DFT results

Within DD-RSH-CAM with spin-orbit coupling, wurtzite BAs (P63mc) is found to have a calculated DD-RSH-CAM direct–fundamental gap difference E_g,dir − E_g of 1.22 eV.
tetragonal NaAlSe2 (I4/mcm) was studied in DD-RSH-CAM with spin-orbit coupling, where its calculated DD-RSH-CAM direct–fundamental gap difference E_g,dir − E_g equals 0.19 eV.
Within DD-RSH-CAM with spin-orbit coupling, orthorhombic CaInBr3 (Cmcm) is found to have a calculated DD-RSH-CAM direct–fundamental gap difference E_g,dir − E_g of 0.28 eV.
defect chalcopyrite cadmium indium telluride was studied in DD-RSH-CAM with spin-orbit coupling, where its calculated DD-RSH-CAM direct–fundamental gap difference E_g,dir − E_g equals 0.00 eV.
LiBaSb (P-6m2) was studied in DD-RSH-CAM with spin-orbit coupling, where its calculated DD-RSH-CAM direct–fundamental gap difference E_g,dir − E_g equals 0.08 eV.
orthorhombic LiCa2CuP2 (Pnma) was studied in DD-RSH-CAM with spin-orbit coupling, where its calculated DD-RSH-CAM direct–fundamental gap difference E_g,dir − E_g equals 0.05 eV.
Within DD-RSH-CAM with spin-orbit coupling, Ga4P4Se3S13 (P1) is found to have a calculated DD-RSH-CAM direct–fundamental gap difference E_g,dir − E_g of 0.08 eV.
Within DD-RSH-CAM with spin-orbit coupling, tetragonal CdBr2F8 (P4/mcc) is found to have a calculated DD-RSH-CAM direct–fundamental gap difference E_g,dir − E_g of 0.11 eV.
Within DD-RSH-CAM with spin-orbit coupling, tetragonal Ca4CdO5 (I4/m) is found to have a calculated DD-RSH-CAM direct–fundamental gap difference E_g,dir − E_g of 0.45 eV.
Within DD-RSH-CAM with spin-orbit coupling, SnIBr (Imma) is found to have a calculated DD-RSH-CAM direct–fundamental gap difference E_g,dir − E_g of 0.00 eV.
Within DD-RSH-CAM with spin-orbit coupling, GeAsS (C2/m) is found to have a calculated DD-RSH-CAM direct–fundamental gap difference E_g,dir − E_g of 0.03 eV.
orthorhombic YAlGeO5 (Pbam) was studied in DD-RSH-CAM with spin-orbit coupling, where its calculated DD-RSH-CAM direct–fundamental gap difference E_g,dir − E_g equals 0.00 eV.
Within DD-RSH-CAM with spin-orbit coupling, CsInSBr2 (Cmce) is found to have a calculated DD-RSH-CAM direct–fundamental gap difference E_g,dir − E_g of 0.06 eV.
cubic Fr2NaAlI6 (Fm-3m) was studied in DD-RSH-CAM with spin-orbit coupling, where its calculated DD-RSH-CAM direct–fundamental gap difference E_g,dir − E_g equals 0.00 eV.
Within DD-RSH-CAM with spin-orbit coupling, rhombohedral Na2GeTeO6 (R3) is found to have a calculated DD-RSH-CAM direct–fundamental gap difference E_g,dir − E_g of 0.11 eV.
Within DD-RSH-CAM with spin-orbit coupling, monoclinic Tl2I3Br (C2/m) is found to have a calculated DD-RSH-CAM direct–fundamental gap difference E_g,dir − E_g of 0.24 eV.
Within DD-RSH-CAM with spin-orbit coupling, monoclinic Zn5Sb2Br4 (C2) is found to have a calculated DD-RSH-CAM direct–fundamental gap difference E_g,dir − E_g of 0.00 eV.
Within DD-RSH-CAM with spin-orbit coupling, orthorhombic Pb2SnF6 (Aem2) is found to have a calculated DD-RSH-CAM direct–fundamental gap difference E_g,dir − E_g of 0.19 eV.
Within DD-RSH-CAM with spin-orbit coupling, rhombohedral Cd4N2Te (R3) is found to have a calculated DD-RSH-CAM direct–fundamental gap difference E_g,dir − E_g of 0.10 eV.
chalcopyrite LiInTe2 (I-42d) was studied in DD-RSH-CAM with spin-orbit coupling, where its calculated DD-RSH-CAM direct–fundamental gap difference E_g,dir − E_g equals 0.00 eV.
Within DD-RSH-CAM with spin-orbit coupling, B2 thallium monobromide is found to have a calculated DD-RSH-CAM direct–fundamental gap difference E_g,dir − E_g of 0.44 eV.
Within DD-RSH-CAM with spin-orbit coupling, ZrSeS (P3m1) is found to have a calculated DD-RSH-CAM direct–fundamental gap difference E_g,dir − E_g of 0.88 eV.
orthorhombic ZnIBr3 (Fddd) was studied in DD-RSH-CAM with spin-orbit coupling, where its calculated DD-RSH-CAM direct–fundamental gap difference E_g,dir − E_g equals 0.00 eV.
Within DD-RSH-CAM, KC2N3 (P2/c) is found to have a calculated DD-RSH-CAM direct–fundamental gap difference E_g,dir − E_g of 0.47 eV.
Within DD-RSH-CAM with spin-orbit coupling, tetragonal CdAs2 (cadmium diarsenide) (I4_122) is found to have a calculated DD-RSH-CAM direct–fundamental gap difference E_g,dir − E_g of 0.51 eV.
Within DD-RSH-CAM, CdI2-type silicon(IV) sulfide (P-3m1) is found to have a calculated DD-RSH-CAM direct–fundamental gap difference E_g,dir − E_g of 0.65 eV.
tetragonal SnMoO4 (I4_1/a) was studied in DD-RSH-CAM with spin-orbit coupling, where its calculated DD-RSH-CAM direct–fundamental gap difference E_g,dir − E_g equals 0.21 eV.
triclinic CsAsS2O8 (P1) was studied in DD-RSH-CAM with spin-orbit coupling, where its calculated DD-RSH-CAM direct–fundamental gap difference E_g,dir − E_g equals 0.04 eV.